Simulation summary

TiTa6W5 (space group Immm), (001) surface, 20.5 Å film
functional: GGA-PBEsol
work function Φ: 4.87 eV

tetragonal V₅Si₃ (space group I4/mcm), (101) surface, film thickness 4.2 Å
functional: HSEsol
remark: doubtful: it includes the strain energy of another functional's geometry
surface energy σ: 2.59 J/m^2

triclinic ZnIn₂SSe₃ (space group P1)
functional: HSE
calculated width of the largest electronic gap close to E_F: 2.045 eV
calculated energy gap between occupied and unoccupied states: 2.045 eV

tetragonal RuRh₈ (space group I4/mmm), (100) surface, film thickness 8.0 Å
functional: HSE
remark: doubtful: it includes the strain energy of another functional's geometry
surface energy σ: 2.55 J/m^2

monoclinic Ga₂SSe₂ (space group Cm), (010) surface, film thickness 9.4 Å
functional: HSE12s
ionization potential (IP): 6.43 eV

orthorhombic Cd₇ZnS₈ (space group Amm2), N_S center (site 1 of 6), substitution level 1/16
functional: HSE
calculated width of the largest electronic gap close to E_F: 1.934 eV
calculated energy gap between occupied and unoccupied states: 0.000 eV

trigonal Al₅InSb₆ (space group P31m)
functional: PET-OMAD-S+D3(BJ) (machine-learned potential)
bulk modulus B: 54 GPa

orthorhombic LuScPd₂ (space group Immm)
functional: PET-OMAD-S (machine-learned potential)
volume: 18.5 A^3/atom

HfZr2SeSTe4 (space group Cm)
functional: r²SCAN+D3(BJ)
volume: 28.9 A^3/atom

orthorhombic TiTaMo₄ (space group Cmmm), (010) surface, film thickness 14.3 Å
functional: HSE
work function Φ: 3.94 eV

Ti2TaNbN4 (space group I4/mmm), (100) surface, 4.3 Å film
functional: HSEsol
remark: doubtful
work function Φ: 2.58 eV

orthorhombic Ta₆Mo₃W₂Co (space group Immm)
functional: PET-OMat-S (machine-learned potential)
bulk modulus B: 223 GPa